formula & symmetry & case & method & remark & result & lab value \\
\hline
Nb$_2$HfN$_3$ & I4/mmm & using the HfZr$_2$N$_3$ cell parameters & PBE & - & near-Fermi-level density of states (DOS, window half-width ≈ 0.2 eV) 0.406 states/eV per atom; polarization-averaged intraband plasma energy 6.935 eV; unscreened plasma energy in the basal plane 8.442 eV; c-axis Drude plasma frequency 1.329 eV; direction-averaged resistivity scaling figure of merit (ρ$_{0λ}$) 8.503 10⁻¹⁶ Ω m²; basal-plane ρλ 5.747 10⁻¹⁶ Ω m² & - \\
chalcopyrite AgAlSe2 & I-42d & - & PBE & - & calculated lowest direct band-gap energy E$_{dir}$ 1.106 eV & band gap 2.55 eV (chalcopyrite) \\
TaAlHfN$_3$ & P3m1 & - & PET-OMat-S (machine-learned potential) & - & enthalpy of formation -1.25 eV per atom & - \\
PbMg$_2$Sr & P4/mmm & - & PBEsol & without LO-TO splitting & highest optical phonon frequency at Γ 194 1/cm & - \\